Simulation summary

WP2 (space group Cmc21) by r2SCAN+rVV10 => density of electronic states g(E) within roughly 0.4 eV on either side of the Fermi level 0.164 states/eV per atom
Fr2Ni3Te4(110) surface (space group Fmmm, #69), 5.7 Å film by HISS => electron affinity (EA) 2.98 eV
PdNi3B2 (space group Fmm2, #42), neutral Pd vacancy defect, 36-atom cell by DFT (PBEsol) => density of electronic states g(E) within roughly 0.4 eV on either side of the Fermi level 0.614 states/eV per atom
Ga2Al3P3Sb2(010) surface (space group Imm2, #44), 10.1 Å film by DFT (PBEsol) => valence band maximum below the vacuum level 4.73 eV
Nb2MnPd(110) surface (space group P4/mmm, #123), 6.1 Å film by DFT (PBEsol) (remark: doubtful) => density of electronic states g(E) within roughly 0.2 eV on either side of the Fermi level 0.617 states/eV per atom
Ba4MgZn3Ge4 (space group Imm2, #44) by SevenNet-0 (machine-learned potential) => bulk elastic modulus 34 GPa
Pt4AgZn5 (space group P4/mmm), (101) surface, 8.4 Å film by r2SCAN meta-GGA => surface energy per unit area 1.65 J m⁻²
Hf4PdCu (space group P4/mmm, #123) by r2SCAN+D3(BJ)-ATM => density of electronic states g(E) within roughly 0.2 eV on either side of the Fermi level 0.617 states/eV per atom
ZrPd4Zn5(110) surface (space group P4/mmm, #123), 8.7 Å film by BEEF-vdW => density of electronic states g(E) within roughly 0.2 eV on either side of the Fermi level 0.524 states/eV per atom
TlHBr2 (space group I4/mcm, #140) by SevenNet-0 (machine-learned potential) (remark: without LO-TO splitting) => ω_max(Γ) 602 cm-1
K6AsBi (space group P-6m2), (11-20) surface, 14.9 Å film by HISS => calculated minimum vertical band gap 0.380 eV
HfTaC2 (space group R-3m, #166), Zr replacing Ta, 1 in 7 by DFT (PBEsol) => substitution energy -0.41 eV